Crystal; Space group; System; Method; Remark; Electronic DOS in a window of about ±0.4 eV centered on the Fermi energy [states/eV per atom]; Spin polarization near EF [%]; Total spin magnetic moment of the cell [Bohr magnetons]; Largest atomic spin magnetic moment [Bohr magnetons]
TmH3; P63/mmc; Eu substituting for Tm, 1 in 6; HISS; doubtful: the run may have ended in a false, metastable or unconverged electronic or spin state; 0.261; -85.75; 15.28; 5.812